| Crystal | Space group | System | Method | Remark | Relative formation energy of V (most stable site = 0) under extreme Ni-rich conditions, at which a native defect forms at no energy cost [eV] | Relative formation energy of V (most stable site = 0) under extreme Si-rich conditions, at which a native defect forms at no energy cost [eV] | Formation energy above that of the most favorable V site, for chemical potentials at the middle of their allowed range [eV] |
|---|---|---|---|---|---|---|---|
| nickel monosilicide | Pnma | substitutional vanadium on the Si site | r2SCAN meta-GGA | not checked against measurements; it's magnetic in only some functionals | 0.00 | 3.20 | 1.09 |